Calculated properties

| compound | symmetry | functional | max. atomic spin moment m$_{s}$ [Bohr magnetons] |
|---|---|---|---|
| MnMgCsF$_{6}$ | Imma | PBE+U | 3.810 |
| Co$_{3}$Zr$_{5}$B | P6$_{3}$/mcm | PBE | 0.000 |
| Co4Al3B2 | P4/mmm | PBE | 0.510 |
| Ni$_{2}$Rh$_{3}$LiO$_{8}$ | Cm | PBE+U | 1.790 |